Simulation summary

formula & case & functional & remark & result \\
\hline
bare, unpassivated (001) surface of the monoclinic polymorph of HfO2 & surface Hf atom (bonded to 4 O, and to Cl of the adsorbate; 0.5 Å below the adsorbate-free surface's top heavy atom) beside reacted MoO2Cl2 (split into ClMoO2 (on Hf and O) and Cl (on Hf)), surface coverage 0.95 nm⁻² & HSE06 ΔSCF on r2SCAN+rVV10 geometries & its lab check passed, but had no case like this; the surface is metastable, as it has a lower form; its calibration, in a metal, may not carry over; other products may be lower; less sure for a transition metal in a compound & BE(Hf 4f7/2) relative to E_vac of the surface prior to adsorption (single-line experimental calibration) 22.29 eV \\
4H-SiC(0001) with each outermost Si capped by one OH & Hf atom (in C6H18HfN3; bonded to 3 N, and to 3 O of the surface) of the adsorbed product of the step O-H* + Hf(NMe2)4 → O-Hf(NMe2)3* + HNMe2, surface coverage 1.02 nm⁻² & PBEsol ΔSCF on r2SCAN+rVV10 geometries & its lab check passed, but had no case like this; an idealized termination; its calibration, in a metal, may not carry over; the product may have lower forms; less sure for a transition metal in a compound & BE(Hf 4f7/2) relative to E_vac of the surface prior to adsorption (single-line experimental calibration) 20.03 eV \\
Y2O3(111) (bixbyite, hydroxylated, bridging OH: 3.1 nm⁻²) & Hf atom (in Cl3Hf; bonded to 3 Cl, and to 2 O of the surface) of the adsorbed product of the step O-H* + HfCl4 → O-HfCl3* + HCl, surface coverage 0.52 nm⁻² & HSE06 ΔSCF on r2SCAN+rVV10 geometries & its lab check passed, but had no case like this; its calibration, in a metal, may not carry over; the product may have lower forms; less sure for a transition metal in a compound & BE(Hf 4f7/2) relative to E_vac of the surface prior to adsorption (single-line experimental calibration) 20.33 eV \\
bare TiN(100) & Hf atom (bonded to 4 Cl, and to N of the surface) of intact adsorbed HfCl4, coverage 0.86 per nm² & RPBE ΔSCF on r2SCAN+rVV10 geometries & its lab check passed, but had no case like this; its calibration, in a metal, may not carry over; less sure for a transition metal in a compound & Hf 4f7/2 core-level binding energy relative to EF (calibrated against one experimental peak) 15.83 eV \\
AlN(10-10), with one NH2 on each top Al and one H on each top N & Hf atom (in C6H18HfN3; bonded to 3 N, and to 2 N of the surface) of the adsorbed product of the step N-H* + Hf(NMe2)4 → N-Hf(NMe2)3* + HNMe2, coverage 1.08 per nm² & HSE06 ΔSCF on r2SCAN+rVV10 geometries & its lab check passed, but had no case like this; its calibration, in a metal, may not carry over; the product may have lower forms; less sure for a transition metal in a compound & BE(Hf 4f7/2) relative to E_vac of the surface prior to adsorption (single-line experimental calibration) 19.01 eV \\
amorphous InGaZnO4 with a surface OH density of 6.9 nm⁻² & Hf atom (bonded to 4 Cl, and to 2 O of the surface) of intact adsorbed HfCl4, surface coverage 0.86 nm⁻² & PBEsol ΔSCF on r2SCAN+rVV10 geometries & its lab check passed, but had no case like this; one small patch, and a learned potential made the glass; the surface is metastable, as it has a lower form; its calibration, in a metal, may not carry over; a bond of the surface opens; less sure for a transition metal in a compound & BE(Hf 4f7/2) relative to E_vac of the surface prior to adsorption (single-line experimental calibration) 20.84 eV \\
(001)-oriented monoclinic ZrO2 after surface hydroxylation (7.5 × 10¹⁴ OH/cm² in bridging sites) & Hf atom (in Cl3Hf; bonded to 3 Cl, and to 3 O of the surface) of the adsorbed product of the step O-H* + HfCl4 → O-HfCl3* + HCl, surface coverage 0.93 nm⁻² & r2SCAN ΔSCF on r2SCAN+rVV10 geometries & its lab check passed, but had no case like this; its calibration, in a metal, may not carry over; the product may have lower forms; less sure for a transition metal in a compound & BE(Hf 4f7/2) relative to E_vac of the surface prior to adsorption (single-line experimental calibration) 21.80 eV \\
bare β-Si3N4(0001) & Hf atom (in Cl3Hf; bonded to 3 Cl, and to 3 N of the surface) of the adsorbed product of the step HfCl4 → HfCl3* + Cl*, coverage 0.67 per nm² & HSE06 ΔSCF on r2SCAN+rVV10 geometries & its lab check passed, but had no case like this; the surface is metastable, as it has a lower form; its calibration, in a metal, may not carry over; the product may have lower forms; less sure, as electrons probably drifted into a level that the hole pulls down; less sure for a transition metal in a compound & BE(Hf 4f7/2) relative to E_vac of the surface prior to adsorption (single-line experimental calibration) 22.90 eV \\
bare Mo(110) surface & Hf atom (bonded to 2 H and 8 C, and to 3 Mo of the surface) of intact adsorbed HfCp2Me2, surface coverage 0.89 nm⁻² & PBEsol ΔSCF on r2SCAN+rVV10 geometries & its lab check passed, but had no case like this; partly dissociated, with a bond stretched by over 18%; its calibration, in a metal, may not carry over; at best metastable, as a reacted form is lower; less sure for a transition metal in a compound & Hf 4f7/2 core-level binding energy relative to EF (calibrated against one experimental peak) 15.11 eV \\
Ru(0001), with a full layer of H in fcc hollows & Hf atom (bonded to 4 N, and to 2 Ru of the surface) of intact adsorbed Hf(NMe2)4, coverage 0.99 per nm² & RPBE ΔSCF on r2SCAN+rVV10 geometries & its lab check passed, but had no case like this; partly dissociated, with a bond stretched by over 18%; its calibration, in a metal, may not carry over; a bond of the surface opens; less sure for a transition metal in a compound & Hf 4f7/2 core-level binding energy relative to EF (calibrated against one experimental peak) 15.34 eV \\
bare Al(111) & Hf atom (bonded to 4 N, and to 2 Al of the surface) of intact adsorbed Hf(NMe2)4, coverage 0.91 per nm² & RPBE ΔSCF on r2SCAN+rVV10 geometries & its lab check passed, but had no case like this; its calibration, in a metal, may not carry over; less sure for a transition metal in a compound & Hf 4f7/2 core-level binding energy relative to EF (calibrated against one experimental peak) 15.67 eV \\
(101) face of alpha-cristobalite SiO2 carrying 4.9 hydroxyls per square nanometre as single silanols & Hf atom (in C7H10HfN; bonded to N and 6 C, and to 2 O of the surface) of the adsorbed product of the step O-Hf(C5H5)(NMe2)2* → O-Hf(C5H5)(NMeCH2)* + HNMe2 (earlier: HfCp(NMe2)3 binds at O-H and loses NMe2 as HNMe2), surface coverage 0.61 nm⁻² & HSE06 ΔSCF on r2SCAN+rVV10 geometries & its lab check passed, but had no case like this; its calibration, in a metal, may not carry over; the product may have lower forms; less sure for a transition metal in a compound & BE(Hf 4f7/2) relative to E_vac of the surface prior to adsorption (single-line experimental calibration) 20.97 eV \\
hydroxylated (001) surface of anatase TiO2 with 4.7 terminal OH groups per nm² & Hf atom (in Cl3Hf; bonded to 3 Cl, and to 2 O of the surface) of the adsorbed product of the step O-H* + HfCl4 → O-HfCl3* + HCl, surface coverage 0.78 nm⁻² & HSE06 ΔSCF on r2SCAN+rVV10 geometries & its lab check passed, but had no case like this; the real surface's full reconstruction is left out; its calibration, in a metal, may not carry over; the product may have lower forms; less sure for a transition metal in a compound & BE(Hf 4f7/2) relative to E_vac of the surface prior to adsorption (single-line experimental calibration) 22.38 eV \\
Si(100)-(2×1), with one H on each dimer atom & Hf atom (in Br3Hf; bonded to 3 Br, and to Si of the surface) of the adsorbed product of the step Si-H* + HfBr4 → Si-HfBr3* + HBr, coverage 0.85 per nm² & HSE06 ΔSCF on r2SCAN+rVV10 geometries & its lab check passed, but had no case like this; its calibration, in a metal, may not carry over; the product may have lower forms; less sure, as electrons probably drifted into a level that the hole pulls down; less sure for a transition metal in a compound & BE(Hf 4f7/2) relative to E_vac of the surface prior to adsorption (single-line experimental calibration) 21.58 eV \\
clean rutile SnO2(110) surface & Hf atom (in Cl3Hf; bonded to 3 Cl, and to 3 O of the surface) of the adsorbed product of the step HfCl4 → HfCl3* + Cl*, surface coverage 0.78 nm⁻² & HSE06 ΔSCF on r2SCAN+rVV10 geometries & its lab check passed, but had no case like this; its calibration, in a metal, may not carry over; the product may have lower forms; less sure for a transition metal in a compound & BE(Hf 4f7/2) relative to E_vac of the surface prior to adsorption (single-line experimental calibration) 23.63 eV \\